Calculated properties

formula; space group; method; remark; E_f [eV/atom]
CsRb3Sn4Bi4; No. 8; r2SCAN; -; -0.36
Ba6Mg5Ag; No. 65; r2SCAN+SOC; doubtful: it includes the strain energy of another functional's geometry; -0.07
Mg2PtPd3; No. 65; r2SCAN+SOC; -; -0.58
Zr2SeS; No. 7; optB88-vdW; -; -1.59